{"compound": "gamma-Nb4N3", "space_group": "I4/mmm", "experiment": "Nb4N3 (tetragonal, I4/mmm): superconducting temperature 7.2 K", "method": "anisotropic Eliashberg theory in r²SCAN", "anisotropic Eliashberg Tc (r2SCAN) [K]": 14.7}
{"compound": "YCoGa3Ge", "space_group": "I4mm", "method": "anisotropic Eliashberg theory in r²SCAN", "anisotropic Eliashberg Tc (r2SCAN) [K]": 0.0}
{"compound": "Ta2TiC3", "space_group": "P-3m1", "method": "anisotropic Eliashberg theory in r²SCAN", "anisotropic Eliashberg Tc (r2SCAN) [K]": 6.5}
{"compound": "Ti4SiC2", "space_group": "Cmcm", "method": "anisotropic Eliashberg theory in r²SCAN", "anisotropic Eliashberg Tc (r2SCAN) [K]": 0.0}
{"compound": "Ti3Si2", "space_group": "P4/mbm", "method": "anisotropic Eliashberg theory in r²SCAN", "anisotropic Eliashberg Tc (r2SCAN) [K]": 0.0}
{"compound": "NbHf2Te2", "space_group": "I4/mmm", "method": "anisotropic Eliashberg theory in r²SCAN", "anisotropic Eliashberg Tc (r2SCAN) [K]": 0.2}
{"compound": "Pd3B", "space_group": "Pnma", "method": "anisotropic Eliashberg theory in r²SCAN", "anisotropic Eliashberg Tc (r2SCAN) [K]": 0.0}